First-principles data

IrZn3 in Pmmn / r2SCAN meta-GGA / Bader volume averaged over Ir sites: 20.1 Å3 / Bader volume averaged over Zn sites: 11.5 Å3
Tm2Rh3Ge5 in C2/c / r2SCAN meta-GGA / average volume per atom: 17.4 Å³/atom
C₁₈H₁₂Cl₂N₂O in No. 2 / r2SCAN+rVV10 / me*: 4.20 mₑ
ZnWO4 in P21/c / HSE06 hybrid DFT / computed VBM–CBM gap: 2.03 eV